Computed values

compound & symmetry & case & theory & result \\
\hline
ZnRhF$_6$ & R-3 & - & HISS & volume 12.9 Å³ per atom \\
MgZnPb$_2$Br$_8$ & C2/m & - & B1WC & theoretical direct gap E$_g$,dir 4.040 eV \\
Hf$_2$Ti$_2$O & P4/mmm & +2% uniaxial strain along [110] & rSCAN & density of states within about 0.2 eV of the Fermi energy 0.698 states/eV per atom; E$_{strained}$ − E$_{unstrained}$ 3.977 meV per atom; uniaxial stress (tension positive) 4.344 GPa \\
PdCoO$_2$ delafossite & - & +1.5% uniaxial strain along [0001] & HSE06 & density of states within about 0.2 eV of the Fermi energy 0.080 states/eV per atom; E$_{strained}$ − E$_{unstrained}$ 4.029 meV per atom; uniaxial stress (tension positive) 8.436 GPa \\